Simulation summary

[PBEsol on HSE06 geometries] AlN, Cr_Al center, charge +1, spin 1, about C3v symmetry, nucleus: Cr with 4 N at 1.86 to 1.89 Å, part of the defect and with the most spin: atomic spin population (Voronoi partitioning) = 1.849 electrons
[r2SCAN molecular dynamics] H-passivated Si(110) (initially one H per top-layer Si) with HCl added at a coverage of 1.6 nm⁻², recoil ejection of Cl from the surface, kick along the outward normal to the Cl atom, which has 1 Cl-Si bond to the surface and is outermost, 1.25 nm² cell at 0 K, one trajectory after a recoil of 4.276 eV, the departing fragment being the kicked atoms with any ligands that hung on them, less any that have broken away: total on-site magnetic moment of the departing fragment's atoms at 221.21 fs = 0.07 μ_B
[rev-vdW-DF2 with HSE06 band edges] MgZn3Se4 (space group P-43m, No. 215), Sn_Se center, chemically ordered alloy, elemental reservoirs (Δμ_i = 0 for all species) (remark: not checked against measurements): defect formation enthalpy with the Fermi energy at midgap = 3.96 eV, defect charge state q (E_F at midgap) = 0.00 e
[DD-r2SCAN] GaAs, Si_As-Ga_As associate, most stable configuration of each charge state (remark: the spin is unsure): (−1/0) CTL above the VBM = 0.34 eV, dε(0/-1)/dP, referenced to the VBM = 1 meV/GPa, pressure coefficient of E_C − ε(0/-1) = 113 meV/GPa
[TASK on r2SCAN geometries] Tl-doped ZnO (P63mc, 1.39% of Zn sites substituted, 5.9×10²⁰ cm⁻³), neutral dopants on a regular lattice, r2SCAN cell of the dopant-free crystal, SOC off (remark: not checked against measurements; its carriers are neither clearly free nor bound): VBM shift upon doping, with host-core alignment = 0.005 eV, valence-band-edge spectral weight after doping = 98 %, Tl-projected weight of the valence-band edge = 0.1 %, spin splitting at the top of the valence band (E_minority − E_majority) = 0.011 eV
[r2SCAN+rVV10] single Al adatom on Al(111) with a 3:1 Al:Bi mixed surface layer (remark: the adatom is metastable, as it's lower once it enters or rearranges the surface; the added element's arrangement is assumed): adatom–Al bond length (shortest) at the most stable site = 2.75 Å, height above the topmost atom of the clean surface at the most stable adsorption site = 0.94 Å, atoms-in-molecules (AIM) charge at the lowest-energy site = 0.14 e, magnitude of the adatom's Hirshfeld magnetic moment (spin only) at the lowest-energy site = 0.00 μ_B
[rev-vdW-DF2//r2SCAN+rVV10] rearranged form of fluorinated α-Al2O3(1-102), with terminal F and bridging F, after adsorbing 4.9 HF per nm², 1.22 nm² slab cell (remark: a rebuilt layer, which a real surface needn't reach): ΔV_vac relative to the unmodified surface, referenced to the bulk-like potential in the slab interior = 0.13 eV
[RPBE//r2SCAN+rVV10] initially bare 4H-SiC(11-20) slab + 14.9 F nm⁻², reaction 1/2 F2(g) → F(surface), 1.07 nm² slab cell (remark: r2SCAN+rVV10 missed its lab check on metals; a rebuilt layer, which a real surface needn't reach): avg. reaction energy, zero to current coverage = -3.88 eV, mean ΔE_rxn from 11.2 nm⁻² up to this coverage = -3.27 eV
[r2SCAN+rVV10 on rev-vdW-DF2 geometries] pristine (111) facet of Rh, ordered monolayer of the alcohol C18H38O (R-OH → RO* + ½ H2, R = octadecyl) (remark: not checked against measurements; a small difference, which magnifies errors): grafting energy per additional molecule between grafting densities of 4.02 and 4.60 nm⁻² (negative = favourable) = -1.4 eV, grafting energy per additional molecule between grafting densities of 4.60 and 5.36 nm⁻² (negative = favourable) = -0.3 eV
[LAK on r2SCAN geometries] non-crystalline In-Ga oxide of metal composition In:Ga = 2:1, O atom (bonded to 4 In; 3.72 Å from the defect) at interstitial H (charge -1; as a hydroxyl; nearest metals Ga at 2.4 Å, In at 2.6 Å, Ga at 2.8 Å, In at 3.0 Å and In at 3.1 Å) (remark: such values missed their lab check; a learned potential made the glass; metals trap two of the electrons, and in HSE06 such forms are almost never as stable as charge +1): nuclear quadrupole coupling constant C_Q of ¹⁷O = -2.06 MHz
[ωB97X-D3(BJ)] gas-phase protolysis RuCp2 + HBr → RuCpBr + CpH: reaction entropy ΔS_r (298 K, 1 bar) = 80.0 J/(mol K), zero-point energy difference (products minus reactants) = 6.4 kJ/mol
[r2SCAN meta-GGA] InAl3As4 (space group P-43m, No. 215), Ru_i center, atomically ordered alloy: nearest-neighbour Ru–Al distance, charge state +2 = 2.57 Å, nearest-neighbour Ru–Al distance, charge state +1 = 2.55 Å, nearest-neighbour Ru–Al distance, charge state 0 = 2.51 Å, nearest-neighbour Ru–Al distance, charge state -2 = 2.45 Å